Computed values

CeRu3Al2 [P-3m1] by r²SCAN -> magnetization M 0.00 Bohr magnetons per atom
LiAg5I6 [P3m1] by r²SCAN+rVV10 -> magnetization M 0.00 Bohr magnetons per atom
RbNaO [Cmcm] by r²SCAN+rVV10 -> magnetization M 0.00 Bohr magnetons per atom
FeOF [Pmn2_1] by PBE -> magnetization M 1.67 Bohr magnetons per atom
ScBN2 [I-42d] by r²SCAN -> magnetization M 0.00 Bohr magnetons per atom
Ca4FeO5 [R-3m] by r²SCAN+U (remark: the magnetic order is undecided) -> magnetization M 0.40 Bohr magnetons per atom
Ba3Ga4Si2 [P-62m] by r²SCAN -> magnetization M 0.00 Bohr magnetons per atom
Ti2Ge3O10 [P-42_1m] by r²SCAN -> magnetization M 0.00 Bohr magnetons per atom
TlMn2OF5 [I222] by r²SCAN+U -> magnetization M 0.00 Bohr magnetons per atom
CsKRuO4 [P-3m1] by r²SCAN -> magnetization M 0.00 Bohr magnetons per atom
Cs2Ta3I9 [C2/m] by rev-vdW-DF2 -> magnetization M 0.00 Bohr magnetons per atom
TiTa2C3 [P63/mmc] by r²SCAN -> magnetization M 0.00 Bohr magnetons per atom